{"compound": "lone scandium atom on a free-standing one-layer 1T-HfS₂ membrane with one missing S atom in the top face", "system": "adsorption site on approach from below", "method": "r2SCAN+rVV10", "remark": "this method missed its lab check", "z coordinate relative to the sheet's mid-plane [Å]": -2.37}
{"compound": "Nb adatom on free-standing 1T-phase PtSe₂ monolayer with a single Pt monovacancy", "system": "adsorption site on approach from below", "method": "r2SCAN+rVV10", "remark": "this method missed its lab check", "z coordinate relative to the sheet's mid-plane [Å]": 0.02}